DFT results

harmonic transition-state theory on r2SCAN+rVV10//rev-vdW-DF2 run on the reaction CH3CH2OH* → CH3CHOH* + H* on Ru(0001) precovered with 1.3 cod per nm², 1.59 nm² cell, cod: 1,5-cyclooctadiene (remark: the same calculation in rev-vdW-DF2 missed its lab check on clean surfaces' barriers; any barrier to entering the layer is left out) finished: log₁₀ of the reaction probability per gas-surface collision at 300 °C, without blocking by the layer = -2.9